When Rb₃NaTh₂S₆ (No. 12) is calculated with r2SCAN+rVV10, the ⟨q_Bader⟩(Rb) is 0.80 e, the ⟨q_Bader⟩(Na) is 0.87 e, the ⟨q_Bader⟩(Th) is 2.38 e and the ⟨q_Bader⟩(S) is -1.34 e. When In₂SbAs (No. 115) is calculated with r2SCAN+rVV10, the volume-normalized absorption cross section of a small nanosphere in water (400–700 nm) is 8.1 μm²/μm³ and the volume-normalized absorption cross section of a small nanosphere in water (700–1350 nm) is 1.7 μm²/μm³. When La₃Cr₂CmV₂O₁₂ (No. 25) is calculated with r2SCAN+U, the number of electrons in occupied 2p states per O atom is 4.9 and the centre of gravity of the occupied O 2p states with respect to the top of the valence band is -4.42 eV. We ran r2SCAN on Ir₂VGa (No. 139) and found that its net spin moment is 0.1 μB/atom.